Computed values

1. gas-phase reaction ScBr3 + HCl → ScBr2Cl + HBr: collision-limit rate theory on PBE0-D3(BJ)//ωB97X-D3(BJ) (remark: the same calculation in ωB97M-V missed its lab check on rates; no saddle was found, and the real rate may be far lower) log10 rate constant (upper bound, cm3 molecule-1 s-1, 100 °C, high-P limit) -9.6, log10 rate constant (upper bound, cm3 molecule-1 s-1, 200 °C, high-P limit) -9.5, log10 rate constant (upper bound, cm3 molecule-1 s-1, 300 °C, high-P limit) -9.5, log10 rate constant (upper bound, cm3 molecule-1 s-1, 400 °C, high-P limit) -9.4
2. the gas-phase reaction AsEt3 + HF → AsEt2F + C2H6: ωB97M-V//PBE0-D3(BJ) reaction enthalpy ΔH_r at T = 298 K -55.5 kJ/mol, reaction Gibbs free energy at 298 K and 1 bar -60 kJ/mol, reaction Gibbs free energy at 500 K and 1 bar -64 kJ/mol, reaction Gibbs free energy at 700 K and 1 bar -67 kJ/mol
3. wurtzite AlN doped with 16.7% Y on the cation sites, Al40Y8N48 SQS (one configuration), (0001) film strained biaxially by -2%, homogeneous +P to -P or reverse switching through the layered hexagonal structure: DFT-LDA (remark: not checked against measurements) transition-state energy for polarization switching, relative to the initial polar state 509.9 meV per formula unit, ΔE between final and initial polarization states, E_final − E_initial, with dopants kept on their original sites 7.0 meV per formula unit
4. amorphous H12Si108 (a-Si:H, 10 at.% H), one NO molecule, static, min.-energy site, 1 cell, d(center–nearest atom) = 2.22 Å in pristine glass, min. contact d(N···H) = 2.40 Å: r²SCAN+rVV10 (remark: a learned potential made the glass; the search can miss sites where the gas takes an electron or reacts; for the intact gas, which may also react with the glass) guest harm. vib. freq. (highest, glass fixed) 1850 cm⁻¹, rigid-host harmonic frequency ω of guest mode 2 (in descending order of frequency) 230 cm⁻¹, 3rd highest harmonic frequency of the guest (host atoms fixed) 160 cm⁻¹, 4th highest harmonic frequency from the guest-only partial Hessian 150 cm⁻¹, 5th highest harmonic frequency from the guest-only partial Hessian 80 cm⁻¹, 6th highest harmonic frequency from the guest-only partial Hessian 50 cm⁻¹
5. orthorhombic Ni2Si [Pnma], (012) surface plane, outer planes as cut: Ni/Ni/Ni/Ni at depths of 0.0/0.1/0.5/0.6 Å, axes: 5.0 × 3.7 × 7.0 Å: RPBE//rev-vdW-DF2 (remark: not checked against measurements) work function 4.5 eV; vs lab value: Ni2Si (Pnma): work function = 4.9 eV
6. gaseous MgCl(OMe), name: chloro(methoxo)magnesium: ωB97M-V//ωB97X-D3(BJ) magnesium 3s content of the orbital containing the added electron in the relaxed negative ion 62 %, chlorine 3p content of the orbital containing the added electron in the relaxed negative ion 6 %, fraction of the excess-electron orbital not spanned by the occupied free-atom shells at the anion equilibrium geometry 26 %, root-mean-square (RMS) radius of the orbital occupied by the extra electron in the geometry-optimized anion 2.3 angstrom
7. one Re atom on defect-free freestanding single-layer 1T-HfSe2: r²SCAN+rVV10 (remark: not checked against measurements) through-plane migration barrier across the sheet from the landing site 1.31 eV
8. hydrolysis of the Si–Br bond of SiH3-Br in water, neat H₂O, associative path, 3 added explicit H₂O: LC-ωPBE-D3(BJ)/SMD//B3LYP-D4 (remark: this method missed its lab check) Gibbs free energy of association of the separated reactants into the reactant complex at 25 °C 20.0 kJ/mol, ΔG of the adduct intermediate with respect to the separate reactants at 25 °C 8.2 kJ/mol, Gibbs free energy of TS2 (Si–Br bond cleavage with H transfer) relative to the separated reactants at 25 °C 13.5 kJ/mol, G_rel of the product complex (25 °C, reference: infinitely separated reactants) -19.9 kJ/mol
9. Si3Ge (P-4m2) with In on 4.17% of the Si sites (1.5×10²¹ cm⁻³), ordered alloy, periodic array of neutral dopants, site beside 2 Si and 2 Ge, at the undoped r2SCAN lattice, site symmetry mm2, no spin-orbit coupling: TASK on r²SCAN geometries (remark: not checked against measurements; another form is close in energy, and other methods may prefer it) Bloch character of the unfolded band at the Fermi energy 66 %, In-derived fraction of the band at the Fermi level E_F 11 %, host band weight on the substitution site before doping (at the Fermi surface) 2.8 %
10. one Na atom on free-standing monolayer 1T-PtS2 with one S vacancy in the upper face: RPBE on r²SCAN+rVV10 geometries (remark: not checked against measurements) activation energy for passing through the sheet from above, starting from the landing site 3.21 eV, through-sheet diffusion barrier from below, starting at the landing site 3.09 eV
11. O-deficient, Gd-doped monoclinic ZrO2 (P21/c), 6.25% of cation sites holding Gd and 1.56% of O sites empty for charge neutrality, on a (111) polar-phase template at +3% epitaxial strain, in its own energetically favored orientation, one Zr30Gd2O63 quasirandom configuration: DFT (PBEsol) (remark: not checked against measurements) mean strain-clamped static permittivity, electronic plus ionic 22.0, clamped out-of-plane static dielectric constant, long axis tilted ~55° and 2-fold axis ~55° from the film normal, the normal lying within the obtuse angle 21.9, tr(ε_∞)/3 5.35, smallest principal static relative permittivity, strain-clamped 18.2, intermediate principal value of the clamped static dielectric tensor 23.2, largest principal static dielectric constant at fixed strain 24.6
12. clean platinum (111) versus OH-terminated amorphous HfO2 (6.7 OH/nm²), initial uptake of MoO2Cl2 after the inhibitor (dimethylamino)trimethylsilane (100 Pa; a layer with a one-molecule gap in each cell wherever it stays), precursor pressure at the surface 10 Pa: transition-state theory on r²SCAN+rVV10 (no better than guessing on published processes) (remark: this method missed its lab check on sticking probabilities; first steps on ideal surfaces, not a film's selectivity; one patch of a glass that a learned potential made; this approach missed its lab check on selectivity; uptake on Pt(111) may be too high) log10 of the uptake selectivity for Pt(111) over HfO2 (ratio of rates) at 250 °C 0.0
13. P–I bond cleavage on electron attachment to gas-phase PI giving I⁻ and neutral P: B2GP-PLYP-D3(BJ)//ωB97X-D3(BJ) (remark: not checked against measurements) thermochemical reaction threshold ΔE(0 K) -0.79 eV
14. the gas-phase dissociative electron attachment e⁻ + SnMe3I → SnMe3⁻ + I: CCSD(T)//ωB97X-D3(BJ) (remark: not checked against measurements) thermochemical reaction threshold ΔE(0 K) 1.41 eV
15. surface reaction CH3CCH(ads) + O(ads) → CH2CCH(ads) + OH(ads) on Mo(110): harmonic transition-state theory on optB88-vdW//rev-vdW-DF2 (remark: the same calculation in rev-vdW-DF2 missed its lab check on barriers) log₁₀(k_1/s⁻¹), forward step, per site with θ = 1 for each adsorbed reactant, T = 200 °C -5.1, log₁₀(k_1/s⁻¹), forward step, per site with θ = 1 for each adsorbed reactant, T = 300 °C -2.0, log₁₀(k_1/s⁻¹), forward step, per site with θ = 1 for each adsorbed reactant, T = 400 °C 0.2, log10 k_b (s⁻¹ per site, unit coverages) at 300 °C 9.0
16. Ge_N in free-standing monolayer h-BN: r²SCAN+rVV10 (remark: depends on the cell's size; not checked against measurements) formation energy when neutral (from diamond-structure Ge and N2 gas) 7.94 eV